First-principles data

Cu2SrS2 in I4/mmm by optB88-vdW → Debye characteristic temperature from elastic data 302.9 K
LuHI2 in P63/mmc by ωB97X → computed VBM–CBM gap 8.1 eV
CdUBa2O6 in Fm-3m by SCAN+rVV10 → volume 16 A^3/atom
SnPt2SeS2 in C2/m by PET-OMat-S (machine-learned potential) → minimum optical phonon frequency ω_min at the Γ point (imaginary modes negative) 63.54 cm-1
V3WO8 in Cmmm, +2% equibiaxial strain in (001), other strain components zero by r2SCAN meta-GGA → N(E) within ~0.4 eV of E_F 0.344 states/eV per atom, spin polarization ratio near the Fermi energy 99.15 %, highest spin magnetic moment among all atomic sites 1.704 μB, energy difference ΔE with respect to the unstrained lattice 12.63 meV atom⁻¹, mean in-plane normal stress in the tension-positive convention 9.904 GPa
GaAlS2Se in Cmc21 by B1WC → E_onset (α = 10 μm⁻¹) 4.187 eV, 589 nm reflectivity 19.47 %, RI at 589 nm 2.579, imaginary part of the refractive index at 589 nm 0.000, RI at 193 nm 2.965, imaginary part of the refractive index at 193 nm 1.579
Co2Ti3Al3 in P4/mmm by SOGGA (remark: doubtful: it includes the strain energy of another functional's geometry) → heat of formation -0.5 eV atom⁻¹
Ni8Pt in I4/mmm by GAM → computed VBM–CBM gap 0.0 eV